According to CCSD(T)//ωB97X-D3(BJ), electron ionization of gaseous H2SO4 with neutral loss of SO2(OH) to leave OH⁺ and 2 free electrons (parent molecule: sulfuric acid) (remark: not checked against measurements) has a thermochemical threshold energy at 0 K of 16.82 eV.
At the r2SCAN-D4//ωB97X-D3(BJ) level, the gas-phase ion-pair formation e⁻ + Ga(O)Me → GaO⁻ + CH3⁺ + e⁻ (remark: not checked against measurements) shows a thermochemical threshold energy at 0 K of 10.44 eV.